Within PET-MAD-S 1.6 (machine-learned potential), RuCu3 [Cmmm, #65] is found to have an incompressibility of 167 GPa.
ordered LiMg0.5Cd0.5As [P-4m2, #115] was studied in DFT-PBEsol, where its incompressibility equals 51 GPa.
chalcopyrite LiGaSe2 was studied in PET-MAD-S 1.6 (machine-learned potential), where its incompressibility equals 38 GPa.
ordered Sc0.5In0.5N [Pmmn, #59] was studied in PET-OMAD-S (machine-learned potential), where its incompressibility equals 177 GPa.
Within DFT-PBEsol, BaAu3Ga [I4mm, #107] is found to have an incompressibility of 78 GPa.
YInS3 [Cmc21, #36] was studied in HSE06+D3(BJ), where its incompressibility equals 42 GPa.
CoPt5Cu6 [P-62m, #189] was studied in EAM (force field), where its incompressibility equals 185 GPa.
GaB3N3As [P3m1, #156] was studied in PET-OMAD-S (machine-learned potential), where its incompressibility equals 216 GPa.
Within PET-MAD-S 1.6+D3(BJ) (machine-learned potential), ordered In1.5Ga0.5NAs [Cm, #8] is found to have an incompressibility of 92 GPa.
Within rVV10, HfSn4S10 [C2/m] is found to have an incompressibility of 36 GPa.
Within DFT-PBEsol, ordered Cd2Si0.5Ge0.5O4 [F-43m, #216] is found to have an incompressibility of 162 GPa.
In3Ga [Pm-3m] was studied in optPBE-vdW, where its incompressibility equals 32 GPa.
Within DFT-HSE06, BaRhGeSi2 [I4mm] is found to have an incompressibility of 94 GPa.
Mg5PdAl [P4/mmm, #123] was studied in DFT-PBEsol, where its incompressibility equals 54 GPa.
Ti4CdAg [P4/mmm, #123] was studied in DFT-PBEsol, where its incompressibility equals 111 GPa.
Within DFT-HSE06, La2Lu4CuAg [I4mm] is found to have an incompressibility of 45 GPa.
SrPdZn [P-6m2, #187] was studied in DFT-PBEsol, where its incompressibility equals 55 GPa.
Within DFT-HSE06, SrIr3B2 [P6/mmm] is found to have an incompressibility of 241 GPa.
Al3NP2 [Imm2] was studied in DFT-PBEsol, where its incompressibility equals 110 GPa.
In5AlAs6 [Pmm2, #25] was studied in DFT-PBEsol, where its incompressibility equals 58 GPa.
GaBiCl6 [P312, #149] was studied in rVV10, where its incompressibility equals 14 GPa.
Within PET-OMat-S (machine-learned potential), Sc2NbSiO7 [Cm, #8] is found to have an incompressibility of 121 GPa.
Within DFT-HSE06, Ca2Cu3Si [R-3m, #166] is found to have an incompressibility of 65 GPa.
Cd2MgS2Te [P3m1, #156] was studied in PBEsol+D3, where its incompressibility equals 54 GPa.
Within DFT-PBEsol, Sc2IrAg [P4/mmm, #123] is found to have an incompressibility of 135 GPa.
Within DFT-HSE06, Cu2SiSe3 [Imm2] is found to have an incompressibility of 66 GPa.
Within DFT-PBEsol, Zr3FeZn2 [P4/mmm, #123] is found to have an incompressibility of 127 GPa.
Within PET-OMAD-S (machine-learned potential), MgWRh2 [P4/mmm, #123] is found to have an incompressibility of 172 GPa.
Within PET-OMat-S (machine-learned potential), Hg3S2Se [C2/c] is found to have an incompressibility of 9 GPa.
Within DFT-PBEsol, BaHN [I4mm, #107] is found to have an incompressibility of 51 GPa.
Within SevenNet-l3i5 (machine-learned potential), Sc2TaPt3 [Immm] is found to have an incompressibility of 165 GPa.
Ag2SrSnCl6 [R3, #146] was studied in PET-MAD-S 1.6 (machine-learned potential), where its incompressibility equals 30 GPa.